Calculated properties

Compound  Symmetry  System  Theory  Density of states within about 0.4 eV of the Fermi level [states/eV per atom]  Spin polarisation near the Fermi level [%]  Net spin moment of the cell [μB]  Largest spin moment on one atom [μB]
NpTe  Fm-3m  Zr substituting for Np, 1 in 16  LDA  3.404  84.57  66.28  3.878